Calculated properties

Q: What does r2SCAN give for the (11-20) surface of YZrPSe (R3m) (3.8 Å film)?
A: The WF is 3.90 eV.

Task: estimate the PBEsol result for a (100) film of InAg5Au4 (about 7 Å thick, orientation given in the ordered crystal's axes, with copper in place of the outermost silver) (remark: doubtful).
Answer: DOS within ~0.2 eV of EF 0.304 states/eV per atom

Q: What does HSE06 give for Cr2V5Ta (I4/mmm)?
A: The calculated Eg is 0.00 eV.

Q: What does r2SCAN give for MnFe4Co3 (R-3m)?
A: The unit cell dimension a is 8.037 Å and the lattice parameter c is 4.947 Å.

Q: What does BLYP give for InTi4 (Immm) (remark: doubtful: it includes the strain energy of another functional's geometry)?
A: The ΔHf is -0.01 eV/atom.

Task: estimate the HISS result for Tl2ScKI6 (R3).
Answer: calculated widest band gap in the vicinity of the Fermi level 3.757 eV and calculated gap between the highest occupied and lowest unoccupied levels 3.757 eV

Task: estimate the PET-MAD-S 1.6 (machine-learned potential) result for V_Ti⁰ (site 4 of 5) in NbTi5C3N3 (P3m1) (pure-element reservoirs, 48-atom supercell).
Answer: ΔEf 5.56 eV

Task: estimate the HSE06 result for a neutral Ga-on-Pd antisite in BaPdGa6 (P4/mmm) (32-atom cell, from the pure elements) (remark: doubtful: it includes the strain energy of another functional's geometry).
Answer: ΔEf 1.50 eV